| compound | symmetry | method | remark | E_form [eV per atom] | experiment |
|---|---|---|---|---|---|
| Ba3MgTa2O9 | P-3m1 | r2SCAN, corrected for spin-orbit coupling | - | -3.31 | - |
| SrBi2Nb2O9 | Cmc21 | LDA | - | -2.62 | - |
| C15 Laves phase CeIr2 | - | MS2 | - | -0.72 | - |
| β-NaFeO2-type LiInS2 | - | HSE06 | - | -1.07 | - |
| full-Heusler Ni2ZrSn | - | revPBE | - | -0.48 | - |
| Tl3AsSe3 | R3m | B3LYP | it relaxed far from the starting structure | -0.40 | - |
| orthorhombic CaCl2 | Pnnm | LDA | - | -2.63 | formation enthalpy = -795 kJ/mol (298.15 K) |
| BaB6 | Pm-3m | r2SCAN | - | -0.51 | formation enthalpy = -79.6 kcal/mol (298 K) |
| YAl2 | Fd-3m | B3LYP | - | -0.61 | formation enthalpy = -151 kJ/mol (298 K) |
| rock salt SnTe | Fm-3m | vdW-DF2 | - | -0.31 | formation enthalpy = -61.2 kJ/mol (NaCl structure (B1), 298 K) |
| RbPSe6 | Pca21 | vdW-DF-cx | - | -0.33 | - |
| L21 Pd2HfGa | - | r2SCAN+D3 | - | -0.76 | - |